DFT results

Compound & System & Functional & Remark & 0 K thermochemical threshold energy [eV] \\
\hline
gas-phase dissociative electron attachment e⁻ + MoO2Cl2(py) → MoOCl2(py)⁻ + O & py: pyridine & PBE0-D3(BJ)//ωB97X-D3(BJ) & not checked against measurements & 3.66 \\